Calculated properties

r²SCAN predicts that an O atom (bonded to 3 Ga; 3.67 Å from the defect) at an O vacancy holding one H (charge +1; as H on metal; the missing O was bonded to 3 Ga; nearest metals Ga at 1.9 Å, Ga at 2.2 Å, Ga at 2.3 Å, Ga at 3.3 Å and Ga at 3.7 Å) in amorphous Ga$_{2}$O$_{3}$ (remark: such values missed their lab check; a learned potential made the glass) has a ¹⁷O NMR quadrupolar coupling parameter C_Q of 5.55 MHz and a η (EFG) of 0.59.

GGA-PBEsol gives the Pd_5 cluster on α-Al$_{2}$O$_{3}$(0001) hydroxylated with 15.3 bridging OH per nm² (putative global minimum, unreacted with the surface) (remark: the same calculation in r2SCAN+rVV10 missed its lab check; may include a change of the surface itself) a detachment energy of one atom to an isolated adatom of 1.53 eV.